Task: estimate the PBE+D3 result for a (100) slab of PbMgO2 (P4/nmm) (6.4 Å film).
Answer: E_vac − E_VBM 4.64 eV

Task: estimate the DFT (PBE) result for KLuF4 (R-3m) (remark: doubtful).
Answer: hole effective mass (harmonic mean over directions) 5.567 mₑ

Q: What does DFT (PBEsol) give for a (101) slab of SrNi2Ge2 (I4/mmm) (7.7 Å film)?
A: The DOS near E_F (about ±0.2 eV) is 0.632 states/eV per atom.

Task: estimate the DFT (PBEsol) result for a (001) slab of Rh2Al9 (P21/c) (4.3 Å film).
Answer: E_vac − E_F 4.46 eV

Q: What does PET-MAD-S 1.6 (machine-learned potential) give for a neutral W vacancy (site 1 of 3) in WMoSi4 (P2) (36-atom cell, from the pure elements)?
A: The E_f is 2.16 eV.

Q: What does DFT (PBEsol) give for a (010) slab of ordered Ga0.5Al0.5As (Cm) (6.0 Å film)?
A: The electron affinity χ is 4.54 eV.

Task: estimate the HSE06@PBE result for substitutional Cl on the Se site in SiSe2 (Ibam) (25% Cl).
Answer: calculated gap between the highest occupied and lowest unoccupied levels 1.142 eV, total magnetic moment per cell 1 μ_B and maximum local spin moment 0.226 μ_B

Q: What does rev-vdW-DF2 give for In substituting for Sn in 1T-SnSe2 (P-3m1) (under -1% of biaxial strain in the (0001) plane, 1 in 9)?
A: The length of lattice vector a is 3.803 angstrom, the c-axis lattice parameter is 6.141 angstrom, the doped-site bond distance d_avg, averaged over the 6 nearest neighbours is 2.764 angstrom and the volume change per atom is -0.273 %.

Task: estimate the vdW-DF-C09 result for a neutral Al vacancy defect in khatyrkite (Al2Cu) (24-atom cell, Al-rich) (remark: doubtful: it includes the strain energy of another functional's geometry).
Answer: E_f 1.55 eV

Task: estimate the HSE06 hybrid DFT result for substitutional Pb on the Y site in YInGa2N4 (I-4) (1 in 4).
Answer: calculated gap between the highest occupied and lowest unoccupied levels 0.000 eV

Q: What does DFT (PBEsol) give for Be2CdZnTeSe3 (Cm)?
A: The mass per unit volume is 5.290 g/cm³, the average nearest-neighbor distance is 2.328 angstrom, the length of lattice vector a is 13.13 angstrom, the unit-cell parameter b is 3.936 angstrom, the c-axis lattice parameter is 6.891 angstrom and the lattice angle β of the conventional cell is 99.10 degrees.

Q: What does DFT (PBEsol) give for a neutral Ta vacancy defect in Li3TaO4 (Pmn21) (32-atom cell)?
A: The average displacement of first-nearest-neighbor atoms away from the defect site is -0.539 angstrom and the maximum atomic displacement in the host lattice is 1.716 angstrom.